DFT results

| compound | case | functional | remark | result |
|---|---|---|---|---|
| α-cristobalite SiO2(101) with 4.9 Q3 silanols (single Si-OH) per nm² | reaction O-SiMe2(NMe2)* + H → O-SiMe(NMe2)(CH2)* + H2 (hydrogen abstraction by a radical; following O-H* + SiMe2(NMe2)2 → O-SiMe2(NMe2)* + HNMe2; the grafted Si is bonded to one O of the surface), 1.63 nm² cell | transition-state theory on ωB97M-V//r2SCAN+rVV10 with a CCSD(T) cluster correction | not checked against measurements | log10(rate/s⁻¹) per free site from the gas at 1 Torr, 100 °C -0.4; log10(rate/s⁻¹) per free site from the gas at 1 Torr, 200 °C 0.8; log10(rate/s⁻¹) per free site from the gas at 1 Torr, 300 °C 1.6; log10(rate/s⁻¹) per free site from the gas at 1 Torr, 400 °C 2.2 |
| Si(100)(2×1)-F, one F atop each dimer atom | etch step (*Si)2(*SiF)SiF + HF(g) → (*Si)2SiF2 + *SiHF (HF breaking the Si-Si dimer bond), 1.18 nm² cell | transition-state theory on ωB97M-V//r2SCAN+rVV10 with a CCSD(T) cluster correction | r2SCAN+rVV10 missed its lab check on barriers | log10(rate/s⁻¹) per free site, from the gas at 1 Torr and 25 °C -20.6; log10(rate/s⁻¹) per free site, from the gas at 1 Torr and 250 °C -10.4; log10(rate/s⁻¹) per free site, from the gas at 1 Torr and 600 °C -4.9; log10 of the rate coefficient in s⁻¹ for crossing the activation barrier from the adsorbed state, 25 °C -15.1; log10 of the rate coefficient in s⁻¹ for crossing the activation barrier from the adsorbed state, 250 °C -3.2 |